First-principles data

When ordered ZrS0.5Se1.5 (space group C2/m) is calculated with r2SCAN (remark: doubtful: it includes the strain energy of another functional's geometry), the formation enthalpy is -1.6 eV per atom. When PdCoB2 (space group Amm2) is calculated with HSE06, the formation enthalpy is 0.0 eV per atom.